B on C's site with added H near the interface of SiO2 on the polar faces of 4H-SiC, 3.8 Å into the 4H-SiC from interface 1, the Si face, (0001), of 4H-SiC against SiO2 by TASK (remark: one site in one model; the passivant doesn't stay bonded at the defect; the same calculation in HSE06 missed its lab check) => (0/-2) charge transition level above the VBM of 4H-SiC 2.60 eV